First-principles data

With r2SCAN+rVV10, we obtain for tetrakis(dimethylamido)hafnium adsorbed on a full inhibitor layer of 1-octanethiol (bound by OctSH + OH* → C8H17S* + H2O; 4.2 per nm²) on a-HfO2 with a surface OH coverage of 6.7 per nm² (1.19 nm² surface unit cell) (remark: not checked against measurements; one patch of a glass that a learned potential made) a ΔE_ads for the molecularly adsorbed state (negative = stable) of -0.67 eV.